Formula	Symmetry	System	Method	Remark	Work function [eV]
NbS2	-	2D form	LDA	-	5.51
Sc2FeAl4Ge2	I4/mmm, no. 139	(100) face, 4.0 Å film	PBEsol	-	4.02
Ti6Ni2N	C2/m, no. 12	(100) face, 5.0 Å film	LDA	-	4.52
RbCrSe2	R-3m, no. 166	(11-20) face, 5.7 Å film	PBEsol	doubtful	3.13
Sc2O	I41/amd, no. 141	(100) face, 10.9 Å film	r²SCAN	-	2.62
MgZrSb	-	(001)-cut slab, about 7 Å thick (on the ordered crystal's own axes), with Lu for the outermost Mg	WC	-	2.96
VMn3Te8	R-3m, no. 166	2D form, 2 layers	HISS	doubtful: this k-mesh is coarse for a metal	5.36
Ni2Au3CuSn6	P-31m	(11-20) surface, 7.2 Å film	r²SCAN	-	4.24